crystal  symmetry  lab value  theory  result
zirconium manganese nitride (Zr4MnN2)  I4/mmm  -  r²SCAN  volumetric mass density 6.71 g/cm³; cohesive energy 6.20 eV/atom; density of states at the Fermi level 0.599 per eV per atom
potassium iridium platinum boride (KIrPtB2)  Fdd2  -  GGA-PBE  volumetric mass density 9.52 g/cm³; energy above the convex hull of competing phases -48 meV per atom; cohesive energy 5.49 eV/atom; density of states at the Fermi level 0.14 per eV per atom
Sc2VF9  Cmmm  -  r2SCAN+U  volumetric mass density 2.52 g/cm³; energy above the convex hull of competing phases 16 meV per atom
Ge2Si7Cl  R-3m  -  r2SCAN+rVV10  volumetric mass density 2.91 g/cm³; energy above the convex hull of competing phases 27 meV per atom
cubic CdO2  Pa-3  -  r²SCAN  volumetric mass density 6.39 g/cm³; energy above the convex hull of competing phases 177 meV per atom; cohesive energy 2.92 eV/atom
potassium sodium yttrium phosphide (K2NaYP2)  P-4m2  -  r²SCAN  volumetric mass density 2.42 g/cm³; energy above the convex hull of competing phases 45 meV per atom; cohesive energy 3.13 eV/atom
Li6Cd5Se6S2  P-4m2  -  r²SCAN  volumetric mass density 4.35 g/cm³; energy above the convex hull of competing phases 26 meV per atom; cohesive energy 2.97 eV/atom
potassium manganese oxide (KMnO2)  Pnma  -  r2SCAN+U+rVV10  volumetric mass density 3.95 g/cm³
AgZnF3  Pm-3m  -  r²SCAN  volumetric mass density 6.04 g/cm³; energy above the convex hull of competing phases 33 meV per atom; cohesive energy 3.39 eV/atom
α-Na2Ti3Cl8  -  -  r2SCAN+U+rVV10  volumetric mass density 2.53 g/cm³; energy above the convex hull of competing phases 11 meV per atom
Pb2TeBr2  P-3m1  -  r2SCAN+rVV10  volumetric mass density 6.71 g/cm³; cohesive energy 3.13 eV/atom
CuAu-type CuGaTe2  -  CuGaTe2 (I-42d): cohesive energy = 3.239 eV per atom (heat of atomization); CuGaTe2 (chalcopyrite, I-42d): density = 5.99 g/cm³  r2SCAN+rVV10  volumetric mass density 5.99 g/cm³; cohesive energy 3.35 eV/atom